Compound & Space group & Functional & Result \\
\hline
CoRh4ZnGa2 & P4/mmm & r²SCAN+SOC & magnetocrystalline anisotropy K 0.35 MJ/m³; magnetic anisotropy energy (MAE) 0.23 meV per magnetic atom; anisotropy field Ba 2.4 T; magnetic hardness parameter κ 1.82; theoretical maximum energy product 26 kJ/m³ \\
rhombohedral Cu2MgCr4S8 & R-3m & r²SCAN+SOC & magnetocrystalline anisotropy K -0.052 MJ/m³; magnetic anisotropy energy (MAE) -0.020 meV per magnetic atom \\
orthorhombic VRhIrZn & Pmm2 & r²SCAN+SOC & magnetocrystalline anisotropy K 0.20 MJ/m³; magnetic anisotropy energy (MAE) 0.069 meV per magnetic atom \\
Y3FeC3 & Cmcm & r²SCAN+SOC & magnetocrystalline anisotropy K 0.065 MJ/m³; magnetic anisotropy energy (MAE) 0.045 meV per magnetic atom \\
orthorhombic BaSr2Fe2N4 & Immm & r²SCAN+SOC & magnetocrystalline anisotropy K 0.074 MJ/m³; magnetic anisotropy energy (MAE) 0.039 meV per magnetic atom \\
monoclinic Eu2Mg3H10 & C2/m & r²SCAN+SOC & magnetocrystalline anisotropy K 0.31 MJ/m³; magnetic anisotropy energy (MAE) 0.16 meV per magnetic atom \\
monoclinic Ni4PtSe8 & C2/m & r²SCAN+SOC & magnetocrystalline anisotropy K 0.085 MJ/m³; magnetic anisotropy energy (MAE) 0.065 meV per magnetic atom \\
hexagonal Cr4ZnC2P & P-6m2 & r²SCAN+SOC & magnetocrystalline anisotropy K 0.78 MJ/m³; magnetic anisotropy energy (MAE) 0.11 meV per magnetic atom \\
orthorhombic Cr2Rh5Ge & Pbam & r²SCAN+SOC & magnetocrystalline anisotropy K 0.10 MJ/m³; magnetic anisotropy energy (MAE) 0.035 meV per magnetic atom; anisotropy field Ba 0.57 T; magnetic hardness parameter κ 0.78 \\
orthorhombic Cr2NiIr & Pmm2 & r²SCAN+SOC & magnetocrystalline anisotropy K 8.25 MJ/m³; magnetic anisotropy energy (MAE) 1.3 meV per magnetic atom \\
orthorhombic Mn3Co4Ge6 & Cmm2 & r²SCAN+SOC & magnetocrystalline anisotropy K 0.37 MJ/m³; magnetic anisotropy energy (MAE) 0.10 meV per magnetic atom; anisotropy field Ba 1.3 T; magnetic hardness parameter κ 0.97; theoretical maximum energy product 98 kJ/m³ \\
ScMnPd6 & P4/mmm & r²SCAN+SOC & magnetocrystalline anisotropy K -0.16 MJ/m³; magnetic anisotropy energy (MAE) -0.12 meV per magnetic atom \\
tetragonal VMn2CoIr2Ga2 & P-4m2 & r²SCAN+SOC & magnetocrystalline anisotropy K -0.79 MJ/m³; magnetic anisotropy energy (MAE) -0.13 meV per magnetic atom \\
tetragonal V2MnNiIr2Al2 & P-4m2 & r²SCAN+SOC & magnetocrystalline anisotropy K -0.24 MJ/m³; magnetic anisotropy energy (MAE) -0.040 meV per magnetic atom \\
monoclinic GdCOB (Ca4GdO(BO3)3) & Cm & r²SCAN+SOC & magnetocrystalline anisotropy K 0.062 MJ/m³; magnetic anisotropy energy (MAE) 0.087 meV per magnetic atom \\
rhombohedral La2Ni15Cu2 & R-3m & r²SCAN+SOC & magnetocrystalline anisotropy K 1.61 MJ/m³; magnetic anisotropy energy (MAE) 0.16 meV per magnetic atom; anisotropy field Ba 12 T; magnetic hardness parameter κ 4.39; theoretical maximum energy product 21 kJ/m³ \\
tetragonal Ti3TaFe2 & P4/mmm & r²SCAN+SOC & magnetocrystalline anisotropy K -0.23 MJ/m³; magnetic anisotropy energy (MAE) -0.042 meV per magnetic atom \\
hexagonal CaNiAs & P6_3/mmc & r²SCAN+SOC & magnetocrystalline anisotropy K -0.16 MJ/m³; magnetic anisotropy energy (MAE) -0.056 meV per magnetic atom \\
tetragonal Ni6SnTe2 & I4mm & r²SCAN+SOC & magnetocrystalline anisotropy K 0.020 MJ/m³; magnetic anisotropy energy (MAE) 0.0085 meV per magnetic atom \\
monoclinic Li2CoCrO4 & P2/m & r²SCAN+SOC & magnetocrystalline anisotropy K 0.056 MJ/m³; magnetic anisotropy energy (MAE) 0.023 meV per magnetic atom \\
rhombohedral MnPd4Al3 & R-3m & r²SCAN+SOC & magnetocrystalline anisotropy K 0.13 MJ/m³; magnetic anisotropy energy (MAE) 0.094 meV per magnetic atom; anisotropy field Ba 0.75 T \\
orthorhombic MnFeZn2 & Cmmm & r²SCAN+SOC & magnetocrystalline anisotropy K 0.98 MJ/m³; magnetic anisotropy energy (MAE) 0.16 meV per magnetic atom; anisotropy field Ba 1.9 T; magnetic hardness parameter κ 0.86; theoretical maximum energy product 329 kJ/m³ \\
Fe2CoAuN & P4/mmm & r²SCAN+SOC & magnetocrystalline anisotropy K 0.16 MJ/m³; magnetic anisotropy energy (MAE) 0.020 meV per magnetic atom \\
tetragonal Fe2RhIr9 & P4/mmm & r²SCAN+SOC & magnetocrystalline anisotropy K 4.99 MJ/m³; magnetic anisotropy energy (MAE) 2.6 meV per magnetic atom \\